Computed values

compound	case	method	remark	segregation energy from its most stable site in bulk TiSi2 (negative if bound) (mean per solute atom) [eV]
Cl at the asymmetric 82° grain boundary (-1 3 -2)/(-1 0 1) in C54 TiSi2	lowest arrangement found, 4.97 solute atoms per nm², with a the shortest axis and c the longest	PBEsol	not checked against measurements; the solute changed the boundary's structure; a lower structure may exist	-3.48